aluminum at the Σ5 (210)[001] symmetric tilt grain boundary in bcc tungsten, areal solute density 1/0.90 nm⁻² by r2SCAN meta-GGA (remark: not checked against measurements) => free surface segregation energy E_seg (bulk W substitutional reference, most stable site on either fracture surface, exothermic negative) -2.04 eV